Simulation summary

Within HSE06, CsAuIBr2 (I4/mmm) is found to have a calculated minimum direct energy gap of 0.97 eV.
Within r2SCAN, Mo4SiP3 (P-6m2) is found to have a bulk modulus of 223 GPa.
Within r2SCAN, ZnCrF5 (C2/c) is found to have a ρ of 4.16 g/cc, a signed distance to the hull of all other phases (positive above) of 48 meV per atom and an E_coh per atom of 4.17 eV/atom.
Within a test of r2SCAN's magnetic order (no splitting calculated), Li2OsF6 (P42/mnm) is found to have an average altermagnetic spin splitting (HSE06) of 0.000 eV.